Computed values

m-HfO₂, substitutional Na impurity at the Hf site (NaHf), total spin moment of 1 μB in the -2 charge state and 0 μB in the -3 charge state
functional: DD-r2SCAN
remark: one charge is never the lowest (negative U); the carrier changes its orbital on the way; the host also self-traps holes; from an extrapolated curve; such barriers missed their lab check, and real ones can be far lower
classical capture barrier from the configuration-coordinate curves (hole capture at charge -3): 0.03 eV